Calculated properties

Q: What does harmonic transition-state theory on RPBE//rev-vdW-DF2 give for the TaN(10-11) surface reaction (CH3)3CNH2* → (CH3)3CNH* + H* (ε phase, N-terminated slab)?
A: The log10 of the forward rate constant in s⁻¹ at 200 °C is 5.5, the log10 of the forward rate constant in s⁻¹ at 300 °C is 6.8, the log10 of the forward rate constant in s⁻¹ at 400 °C is 7.8, the log10 of the reverse rate constant in s⁻¹ at 300 °C, per site at unit coverages is -0.6 and the base-10 logarithm of the reactive sticking coefficient at 300 °C is -2.0.

Q: What does PBEsol ΔSCF on r²SCAN+rVV10 geometries give for a Zn atom (in C6H18HfN3OZn; bonded to O and N, and to 2 O of the surface) of the adsorbed product of the step Zn-O-H* + Hf(NMe2)4 → Zn-O-Hf(NMe2)3* + HNMe2 (earlier: ZnMe2 binds at O-H and loses Me as CH4, then H2O replaces the grafted group's Me with OH, releasing CH4) on α-cristobalite SiO2(101) with 4.9 single silanols per nm² (coverage 0.61 per nm²) (remark: its lab check passed, but had no case like this; its calibration, in a metal, may not carry over; the product may have lower forms)?
A: The Zn 2p3/2 core-electron binding energy (CEBE) from the adsorbate-free substrate's vacuum level on a scale anchored to one measured line is 1027.34 eV.

Task: estimate the rev-vdW-DF2//r²SCAN+rVV10 result for the reaction [C2H2O2]H* + RuO4 → [C2H2O2]ORuO2(OH)* at a full inhibitor layer of acetic acid (bound by AcOH + NH2* → C2H3O2* + NH3; 4.3 per nm²) on a-Si3N4 surface bearing 4.3 NH2 groups and 4.3 NH groups per nm² (supercell area of 1.16 nm²) (remark: not checked against measurements; from a constrained structure, not a true saddle; its edge-sharing tetrahedra may be unusually reactive; one patch of a glass that a learned potential made; the slab has a lower form).
Answer: TS energy relative to separated reactants 0.48 eV and barrier height measured from the adsorbed state 1.02 eV

Task: estimate the r²SCAN-D4//ωB97X-D3(BJ) result for gaseous AlMe2(Me-amd) (name: (N,N'-dimethylacetamidinato)dimethylaluminium) (remark: not checked against measurements).
Answer: IP_vert 7.75 eV and adiabatic IE 7.49 eV

Task: estimate the rev-vdW-DF2 result for the reaction Nb(CH3NCH2)(N(CH3)2)4* → Nb(N(CH3)2)4* + CH3NCH2* on Si-terminated NbSi2(10-12) (remark: the barrier may be far too high, as the path may not begin at the reactant's lowest pose).
Answer: stretched Nb-C bond length in the TS geometry (bond breaking) 2.70 angstrom, modulus of the imaginary harmonic frequency of the transition structure on a rigid slab 431 cm^-1, Bader charge on the adsorbate in the transition state (net) -1.35 e and ΔZPE‡ (forward) -0.05 eV

Task: estimate the r²SCAN+rVV10 result for monoclinic (P21/c) ZrO2 with Ti on 6.25% of the cation sites (clamped to the polar phase's (111) plane at -1% biaxial strain, in its own lowest orientation, one quasi-random Zr30Ti2O64 cell) (remark: the monoclinic phase is strongly distorted).
Answer: effective coordination number of titanium 5.2, average bond distance of Ti to its bonded neighbors 1.957 angstrom, effective coordination number of zirconium 6.3, average bond distance of Zr to its bonded neighbors 2.125 angstrom, effective coordination number of oxygen 3.2 and average bond distance of O to its bonded neighbors 2.115 angstrom

Task: estimate the HSE06 on r²SCAN geometries result for an O atom (bonded to 1 In, 1 Ga and 1 Zn; 2.48 Å from the defect) at an O vacancy holding two H (charge +2; as one H on metal and a hydroxyl; the missing O was bonded to 2 In, 1 Ga and 1 Zn; nearest metals Zn at 2.0 Å, Ga at 2.1 Å, In at 2.6 Å, In at 2.7 Å and Ga at 3.3 Å) in amorphous InGaZnO4 with a low mass density of 4.75 g cm⁻³ (remark: such values missed their lab check; a learned potential made the glass; the sign means little, as η is near 1).
Answer: oxygen-17 quadrupolar coupling C_Q 4.77 MHz

Task: estimate the PBE0-D3(BJ)//ωB97X-D3(BJ) result for the gas-phase dissociative electron attachment e⁻ + SnCl4(OMe2) → SnCl3(OMe2)⁻ (as loosely held pieces) + Cl (remark: not checked against measurements).
Answer: 0 K thermochemical threshold energy -0.45 eV

Q: What does PBE0-D3(BJ)//ωB97X-D3(BJ) give for the oxidative addition Rh(CH2CHCH2)(CO)(g) + NH3(g) → RhH(CH2CHCH2)(NH2)(CO)(g) (remark: the same calculation in ωB97M-V missed its lab check on activation energies)?
A: The activation enthalpy ΔH‡ at 298 K for the singlet pathway from isolated reactants is 23.4 kJ mol⁻¹.

Task: estimate the CCSD(T)//ωB97X-D3(BJ) result for gaseous BHF2 (name: difluoroborane).
Answer: IP_vert 14.49 eV

Task: estimate the B2GP-PLYP-D3(BJ)//ωB97X-D3(BJ) result for gaseous MoI (name: molybdenum monoiodide) (remark: not checked against measurements; probably a little low, as the bonds to iodine come out too short).
Answer: electron affinity at the fixed neutral geometry 1.13 eV and vertical detachment energy of the anion 1.39 eV

Task: estimate the r²SCAN+rVV10 result for an antiparallel bilayer of PtS2 on H-MoTe2 in AbA CbA stacking (stacking written from the bottom layer up, anion sites capitalized, lattice mismatch fully accommodated by strain) (remark: not checked against measurements).
Answer: VBM at K relative to the vacuum level above -5.376 eV, fraction of the VBM state localized on layer 1 from the bottom 99 %, fraction of the VBM state localized on layer 2 from the bottom 1 %, conduction band minimum (CBM) relative to the top-side vacuum level, at 0.50 of the way from Γ to M -4.646 eV, layer 1 contribution to the CBM (layers counted from the bottom) 10 % and layer 2 contribution to the CBM (layers counted from the bottom) 90 %